{"formula": "LaTaO4", "sg": "Cmc21", "case": "+1% biaxial strain in the (001) plane", "xc": "DFT (LDA)", "longest distance from La to its first shell of neighbours [Å]": 2.926}
{"formula": "orthorhombic lanthanum dititanate", "sg": "Cmc21, #36", "case": "(001) plane strained biaxially by -2.25%", "xc": "DFT-PBE", "longest distance from La to its first shell of neighbours [Å]": 2.734, "strain normal to the (001) plane [%]": 3.568}
{"formula": "LaMnO3 (lanthanum manganite)", "sg": "Pnma, #62", "case": "(001) plane strained biaxially by +1.6%", "xc": "DFT-r2SCAN", "longest distance from La to its first shell of neighbours [Å]": 2.786, "strain normal to the (001) plane [%]": -1.446}
{"formula": "La2Ru3Fe3Si4", "sg": "P2/m", "case": "-1% uniaxial strain along [010]", "xc": "DFT-PBEsol", "longest distance from La to its first shell of neighbours [Å]": 3.594, "mean transverse strain [%]": 0.390}